Simulation summary

At the G0W0@ωB97X-D3(BJ)//ωB97X-D3(BJ) level, gaseous SiF2(SMe) (name: difluoro(methanethiolato)silicon) (remark: not checked against measurements) shows an ionisation energy of occupied level 7, counted from the highest, degenerate levels grouped of 15.4 eV, an ionisation energy of occupied level 8, counted from the highest, degenerate levels grouped of 15.6 eV, an ionisation energy of occupied level 9, counted from the highest, degenerate levels grouped of 15.7 eV, an ionisation energy of occupied level 10, counted from the highest, degenerate levels grouped of 15.7 eV, an ionisation energy of occupied level 11, counted from the highest, degenerate levels grouped of 15.9 eV and an ionisation energy of occupied level 12, counted from the highest, degenerate levels grouped of 15.9 eV.
At the G0W0@ωB97X-D3(BJ)//ωB97X-D3(BJ) level, gaseous (CH2SiCl2)2 (name: 1,1,3,3-tetrachloro-1,3-disilacyclobutane) shows an ionisation energy of occupied level 7, counted from the highest, degenerate levels grouped of 13.3 eV, an ionisation energy of occupied level 8, counted from the highest, degenerate levels grouped of 13.7 eV, an ionisation energy of occupied level 9, counted from the highest, degenerate levels grouped of 13.7 eV, an ionisation energy of occupied level 10, counted from the highest, degenerate levels grouped of 14.3 eV, an ionisation energy of occupied level 11, counted from the highest, degenerate levels grouped of 14.9 eV and an ionisation energy of occupied level 12, counted from the highest, degenerate levels grouped of 15.3 eV.
At the G0W0@ωB97X-D3(BJ)//ωB97X-D3(BJ) level, gaseous AuMe(C2H4) (name: (ethylene)(methyl)gold) (remark: not checked against measurements) shows an ionisation energy of occupied level 7, counted from the highest, degenerate levels grouped of 13.4 eV, an ionisation energy of occupied level 8, counted from the highest, degenerate levels grouped of 14.0 eV, an ionisation energy of occupied level 9, counted from the highest, degenerate levels grouped of 15.9 eV, an ionisation energy of occupied level 10, counted from the highest, degenerate levels grouped of 17.2 eV, an ionisation energy of occupied level 11, counted from the highest, degenerate levels grouped of 20.6 eV and an ionisation energy of occupied level 12, counted from the highest, degenerate levels grouped of 21.0 eV.
At the G0W0@ωB97X-D3(BJ)//ωB97X-D3(BJ) level, gaseous FeH2(CO)2 (name: dicarbonyldihydridoiron) (remark: not checked against measurements) shows an ionisation energy of occupied level 7, counted from the highest, degenerate levels grouped of 11.5 eV, an ionisation energy of occupied level 8, counted from the highest, degenerate levels grouped of 12.4 eV, an ionisation energy of occupied level 9, counted from the highest, degenerate levels grouped of 15.1 eV, an ionisation energy of occupied level 10, counted from the highest, degenerate levels grouped of 16.6 eV, an ionisation energy of occupied level 11, counted from the highest, degenerate levels grouped of 17.0 eV and an ionisation energy of occupied level 12, counted from the highest, degenerate levels grouped of 19.6 eV.
According to G0W0@ωB97X-D3(BJ)//ωB97X-D3(BJ), gaseous IrO2(OH)2 (name: dihydroxodioxoiridium) (remark: not checked against measurements) has an ionisation energy of occupied level 7, counted from the highest, degenerate levels grouped of 13.5 eV, an ionisation energy of occupied level 8, counted from the highest, degenerate levels grouped of 13.9 eV, an ionisation energy of occupied level 9, counted from the highest, degenerate levels grouped of 14.5 eV, an ionisation energy of occupied level 10, counted from the highest, degenerate levels grouped of 15.3 eV, an ionisation energy of occupied level 11, counted from the highest, degenerate levels grouped of 15.8 eV and an ionisation energy of occupied level 12, counted from the highest, degenerate levels grouped of 16.3 eV.
At the G0W0@ωB97X-D3(BJ)//ωB97X-D3(BJ) level, gaseous tBu (name: tert-butyl radical) (remark: not checked against measurements) shows an ionisation energy of occupied level 7, counted from the highest, degenerate levels grouped of 15.2 eV, an ionisation energy of occupied level 8, counted from the highest, degenerate levels grouped of 15.5 eV, an ionisation energy of occupied level 9, counted from the highest, degenerate levels grouped of 17.5 eV, an ionisation energy of occupied level 10, counted from the highest, degenerate levels grouped of 18.1 eV, an ionisation energy of occupied level 11, counted from the highest, degenerate levels grouped of 22.5 eV and an ionisation energy of occupied level 12, counted from the highest, degenerate levels grouped of 25.2 eV.
At the G0W0@ωB97X-D3(BJ)//ωB97X-D3(BJ) level, gaseous GeF2Cl (name: chlorodifluorogermyl radical) (remark: not checked against measurements) shows an ionisation energy of occupied level 7, counted from the highest, degenerate levels grouped of 15.6 eV, an ionisation energy of occupied level 8, counted from the highest, degenerate levels grouped of 15.9 eV, an ionisation energy of occupied level 9, counted from the highest, degenerate levels grouped of 16.2 eV, an ionisation energy of occupied level 10, counted from the highest, degenerate levels grouped of 16.3 eV, an ionisation energy of occupied level 11, counted from the highest, degenerate levels grouped of 16.6 eV and an ionisation energy of occupied level 12, counted from the highest, degenerate levels grouped of 17.1 eV.
At the G0W0@ωB97X-D3(BJ)//ωB97X-D3(BJ) level, gaseous SiH2(NEt2)2 (name: bis(diethylamino)silane (BDEAS)) shows an ionisation energy of occupied level 7, counted from the highest, degenerate levels grouped of 13.2 eV, an ionisation energy of occupied level 8, counted from the highest, degenerate levels grouped of 14.1 eV, an ionisation energy of occupied level 9, counted from the highest, degenerate levels grouped of 14.1 eV, an ionisation energy of occupied level 10, counted from the highest, degenerate levels grouped of 14.4 eV, an ionisation energy of occupied level 11, counted from the highest, degenerate levels grouped of 14.7 eV and an ionisation energy of occupied level 12, counted from the highest, degenerate levels grouped of 15.4 eV.